## Fe13Ge3 (space group Pm-3m), Pd substituting for Ge, 1 in 6
MACE-MPA-0 (machine-learned potential) results
ΔE_sub: 1.00 eV

## monoclinic Cu1 F1 H1 O1 (space group P2_1/c), zinc incorporated on the copper sublattice, sublattice concentration 1/8
r2SCAN results
ΔE_sub: -1.96 eV